DFT results

isolated slab of 6 cation layers cleaved from bulk rutile SnO<sub>2</sub> (P42/mnm) along the (110) plane, 2×1 cell, bare, 2 In on Sn sites and 1 O vacancy per 43 Å² cell, dopants in the middle layers | r2SCAN on r2SCAN+rVV10 geometries (remark: not checked against measurements) | solution energy (taking up bixbyite In2O3 and giving off rutile SnO2) 1.172 eV per In | absolute value of the change in the vacuum potential jump on dopant incorporation 0.01 eV
freestanding (0001)-oriented film of wurtzite ZnO (P63mc, 7 cation layers thick), 2×2 cell, with 2 × (OH⁻ added on the positive face and H⁺ added on the negative face), doped with 1 In for Zn and 1 N for O per 36 Å² cell, dopants in the outermost cation layer at the polarization's positive face | PBEsol on r2SCAN+rVV10 geometries (remark: not checked against measurements) | solution energy (taking up bixbyite In2O3 and NH3 and giving off wurtzite ZnO and H2O) 0.986 eV per In